ScAuO2 in R-3m
functional: rev-vdW-DF2
calculated smallest valence-to-conduction band gap at the same k-point: 1.931 eV

Mg2ScAg in P4mm
functional: SCAN+rVV10
remark: doubtful: it includes the strain energy of another functional's geometry
formation energy from the elements: -0.2 eV per atom

CsBrF2 in R-3m
functional: r2SCAN
unit-cell edge length a: 5.700 Å
unit cell dimension c: 10.08 Å
volumetric mass density: 4.404 g/cc
⟨d_NN⟩: 2.245 Å
minimum distance from Br to its nearest neighbors: 1.969 Å
maximum distance from Br to its first-shell neighbors: 1.969 Å

La2TlO4F in C2/m
functional: r2SCAN
calculated smallest valence-to-conduction band gap at the same k-point: 2.149 eV

Na2In2OSe3 in C2
functional: HISS
volume: 26 Å3/atom

CuSnSeS2 in C2/m, constrained to the PdSnSeS2 lattice
functional: rVV10
remark: without LO-TO splitting
ω_max(Γ): 331 1/cm

iron digermanide in P42/mnm
functional: PBEsol
volume: 16 Å3/atom

Ba3STe2 in P-3m1
functional: PBEsol
static k value: 14

Rb2PdF5 in P4/mmm, at 2.5 GPa
functional: PBEsol
electronic density of states near the Fermi level (within about 0.2 eV): 0.064 states/eV per atom

BaZn5 in P6/mmm
functional: PBEsol
electronic density of states near the Fermi level (within about 0.2 eV): 0.474 states/eV per atom
direction-averaged ω_p: 5.400 eV
in-plane Drude plasma frequency: 6.342 eV
c-axis unscreened plasma energy: 2.657 eV
bulk resistivity × MFP, directional mean: 13.40 10⁻¹⁶ Ω m²
(ρλ)_ab: 10.23 10⁻¹⁶ Ω m²

In5Ga2N7 in R3m
functional: PBEsol
formation energy from the elements: -0.1 eV per atom

MgSc2HfN4 in P2/m
functional: r2SCAN
formation energy from the elements: -1.9 eV per atom

BaCaSi in Pnma
functional: PET-OMAD-S (machine-learned potential)
formation energy from the elements: -0.4 eV per atom

CaMg3Si2 in Pn-3m
functional: r2SCAN
orientation-averaged phonon thermal conductivity at 300 K: 2.900 W m-1 K-1
direction-averaged lattice contribution to the thermal conductivity at 300 K with every element isotopically pure: 2.936 W m-1 K-1

Ti4TaCo3 in P4/mmm, uniaxial strain ε = +1.6% along [110]
functional: rMS-RPBEl
electronic density of states near the Fermi level (within about 0.2 eV): 0.989 states/eV per atom
energy difference ΔE with respect to the unstrained lattice: 1.514 meV/atom
axial stress under uniaxial loading (tensile positive): 2.581 GPa

LaRhIn2 in Cmcm
functional: HISS
calculated band-gap energy: 0.0 eV